At the DFT (r2SCAN) level, thortveitite-type Mg₂P₂O₇ shows an electron DOS effective mass of 0.47 mₑ, an effective density of states in the conduction band at 300 K of 8.2e+18 cm⁻³, an E_CB2 − E_CB1 of 3.29 eV, a m_h* of 2.6 mₑ, a hole density-of-states effective mass of 3.1 mₑ and a hole effective density of states (Nv) at 300 K of 1.4e+20 cm⁻³.
According to r2SCAN+rVV10, BaPdSe2 (Cmcm) has an electron DOS effective mass of 0.47 mₑ, an effective density of states in the conduction band at 300 K of 8.1e+18 cm⁻³, an E_CB2 − E_CB1 of 1.47 eV, a m_h* of 1.7 mₑ, a hole density-of-states effective mass of 4.8 mₑ and a hole effective density of states (Nv) at 300 K of 2.7e+20 cm⁻³.